1. clean (0001) facet of Ru, tetrakis(dimethylamido)hafnium adsorbed on a full inhibitor layer of butyl(dimethylamino)dimethylsilane (bound by SiMe2(nBu)(NMe2) → SiC8H20N* + ½ H2; 1.9 per nm²), less one molecule per cell,, 1.57 nm² cell, gas at 10 Pa: transition-state theory on rev-vdW-DF2//r2SCAN+rVV10 (remark: not checked against measurements; the inhibitors move aside, over an unknown barrier; with estimated vibrations) log10 of the equilibrium fractional coverage by the intact molecule at 250 °C, ignoring reactions -1.7
2. a-HfO2 slab with 6.7 surface OH per nm², (dimethylamino)dimethyl(3,3,3-trifluoropropyl)silane adsorbed, 1.19 nm² cell, gas at 10 Pa: transition-state theory on rev-vdW-DF2//r2SCAN+rVV10 (remark: not checked against measurements; one patch of a glass that a learned potential made) log10 of the equilibrium fractional coverage by the intact molecule at 250 °C, ignoring reactions -7.2
3. a-SiO2 slab with 4.1 surface OH per nm², (cyclopentadienyl)tris(dimethylamido)hafnium adsorbed on a full inhibitor layer of (dimethylamino)dimethyl(octyl)silane (bound by SiMe2(nOct)(NMe2) + H* → SiC10H23* + C2H7N; 2.8 per nm²), less one molecule per cell,, 1.45 nm² cell, gas at 10 Pa: transition-state theory on rev-vdW-DF2//r2SCAN+rVV10 (remark: not checked against measurements; a better pose may have been missed; one patch of a glass that a learned potential made; the reference layer relaxed to a lower form; the slab has a lower form; with estimated vibrations) log10 of the equilibrium fractional coverage by the intact molecule at 250 °C, ignoring reactions -8.7
4. clean (111) facet of Pt, HfCl4 adsorbed on a full inhibitor layer of butylphosphonic acid (bound by BuPO3H2 → PC4H10O3* + ½ H2; 4.8 per nm²), 1.67 nm² cell, gas at 10 Pa: transition-state theory on optB88-vdW//r2SCAN+rVV10 (remark: not checked against measurements; with estimated vibrations) log10 of the equilibrium fractional coverage by the intact molecule at 250 °C, ignoring reactions -4.5
5. bare TiN(100), tricarbonyl(trimethylenemethane)ruthenium adsorbed on a full inhibitor layer of (dimethylamino)dimethyl(octyl)silane (bound by SiMe2(nOct)(NMe2) → SiC12H28N* + ½ H2; 1.1 per nm²), less one molecule per cell,, 1.78 nm² cell, gas at 10 Pa: transition-state theory on r2SCAN+rVV10 (remark: not checked against measurements; its electronic state is in doubt; with estimated vibrations) log10 of the equilibrium fractional coverage by the intact molecule at 250 °C, ignoring reactions 0.0
6. a-Al2O3 slab with 7.2 surface OH per nm², bis(acetylacetonato)dioxomolybdenum adsorbed on a full inhibitor layer of (dimethylamino)trimethylsilane (bound by SiMe3(NMe2) + H* → SiC3H9* + C2H7N; 2.7 per nm²), 1.11 nm² cell, gas at 10 Pa: transition-state theory on r2SCAN+rVV10 (remark: not checked against measurements; one patch of a glass that a learned potential made; the slab has a lower form; with estimated vibrations) log10 of the equilibrium fractional coverage by the intact molecule at 250 °C, ignoring reactions -6.9
7. (0001) face of 4H-SiC with a single hydrogen atom on every outermost silicon, tetrakis(ethylmethylamido)hafnium adsorbed, 1.56 nm² cell, gas at 10 Pa: transition-state theory on r2SCAN+rVV10 (remark: not checked against measurements; on the hexagonally stacked one of this polytype's two terraces) log10 of the equilibrium fractional coverage by the intact molecule at 250 °C, ignoring reactions -9.6
8. clean (111) facet of Cu, pentakis(dimethylamido)tantalum adsorbed on a full inhibitor layer of aniline (bound by aniline → C6H6N* + ½ H2; 5.4 per nm²), 1.48 nm² cell, gas at 10 Pa: transition-state theory on optB88-vdW//r2SCAN+rVV10 (remark: not checked against measurements; with estimated vibrations) log10 of the equilibrium fractional coverage by the intact molecule at 250 °C, ignoring reactions -8.4
9. AlN(0001), with NH2 on three in four of the top Al atoms and NH3 on the rest, carrying the product of RuCpEt(CO)2 → Ru(C5H5)Et(CO)* + CO, H2 adsorbed, 1.00 nm² cell, gas at 10 Pa: transition-state theory on ωB97M-V//r2SCAN+rVV10 (remark: not checked against measurements; the polar slab has an unscreened field; the precursor's own reaction is doubtful) log10 of the equilibrium fractional coverage by the intact molecule at 250 °C, ignoring reactions -7.0
10. clean (110) facet of W, W(CO)6 adsorbed on a full inhibitor layer of butanethiol (bound by BuSH → C4H9S* + ½ H2; 6.1 per nm²), 1.48 nm² cell, gas at 10 Pa: transition-state theory on r2SCAN+rVV10 (remark: not checked against measurements; with estimated vibrations) log10 of the equilibrium fractional coverage by the intact molecule at 250 °C, ignoring reactions -10.4
11. clean (110) facet of Mo, dicarbonyl(cyclopentadienyl)cobalt adsorbed, 1.12 nm² cell, gas at 10 Pa: transition-state theory on r2SCAN+rVV10 (remark: a structure isn't fully relaxed; the adsorbed molecule has a nearly broken bond) log10 of the equilibrium fractional coverage by the intact molecule at 250 °C, ignoring reactions 0.0
12. amorphous Si3N4, surface groups: 4.3 NH2/nm² + 4.3 NH/nm², bis(ethylcyclopentadienyl)ruthenium adsorbed on a full inhibitor layer of 1,2-ethanedithiol (bound by ethanedithiol + NH2* → C2H5S2* + NH3; 3.4 per nm²), 1.16 nm² cell, gas at 10 Pa: transition-state theory on ωB97M-V//r2SCAN+rVV10 (remark: not checked against measurements; crowded by its periodic images; one patch of a glass that a learned potential made; the reference layer relaxed to a lower form; the slab has a lower form; with estimated vibrations) log10 of the equilibrium fractional coverage by the intact molecule at 250 °C, ignoring reactions -6.7
13. OH-terminated hexagonal La2O3(0001) at a coverage of 10.0 OH nm⁻², HfCl4 adsorbed on a full inhibitor layer of butanethiol (bound by BuSH + OH* → C4H9S* + H2O; 5.8 per nm²), less one molecule per cell,, 1.20 nm² cell, gas at 10 Pa: transition-state theory on HSE06-D3(BJ)//r2SCAN+rVV10 (remark: not checked against measurements; the slab has a lower form; the surface has many forms, and lower ones may exist; with estimated vibrations) log10 of the equilibrium fractional coverage by the intact molecule at 250 °C, ignoring reactions -7.1
14. amorphous WO3 with 4.1 OH per nm² (a model of tungsten's native oxide), carrying the product of O-H* + Ru(acac)3 → O-Ru(acac)2* + Hacac, H2 adsorbed, 1.46 nm² cell, gas at 10 Pa: transition-state theory on rev-vdW-DF2//r2SCAN+rVV10 (remark: not checked against measurements; one patch of a glass that a learned potential made; the precursor's own reaction is doubtful) log10 of the equilibrium fractional coverage by the intact molecule at 250 °C, ignoring reactions -8.2
15. OH/H-terminated Si0.5Ge0.5(100) (Si-OH and Ge-H on every dimer, alternating from side to side along the row), RuO4 adsorbed, 1.22 nm² cell, gas at 10 Pa: transition-state theory on optB88-vdW//r2SCAN+rVV10 (remark: not checked against measurements; a lower, reacted state exists; an electron probably moves on adsorption; one random arrangement of the alloy) log10 of the equilibrium fractional coverage by the intact molecule at 250 °C, ignoring reactions -3.8
16. clean (0001) facet of Co, MoCl5 adsorbed on a full inhibitor layer of trimethoxy(propyl)silane (bound by Si(nPr)(OMe)3 → SiC6H15O3* + ½ H2; 1.4 per nm²), 1.47 nm² cell, gas at 10 Pa: transition-state theory on optB88-vdW//r2SCAN+rVV10 (remark: not checked against measurements; with estimated vibrations) log10 of the equilibrium fractional coverage by the intact molecule at 400 °C, ignoring reactions 0.0